When Ba2H2Te in I4/mmm, #139 is calculated with HSE06, the calculated minimum vertical gap between the valence and conduction bands is 2.49 eV.

We ran r2SCAN+rVV10 on the (110) surface of LuMoRu2 in Fm-3m and found that its WF is 4.10 eV.

We ran PBEsol on Sb impurity in Cu at 392 °C and −1.5 GPa (remark: positive pressure is hydrostatic tension) and found that its exchange barrier is 0.459 eV, its solute relaxation volume is 10.9 Å^3 and its attempt frequency (ν*) is 3.22 THz.

We ran r2SCAN+rVV10 on Zn2Ga2S5 in C2, #5 and found that its net magnetization is 0.00 μB/atom.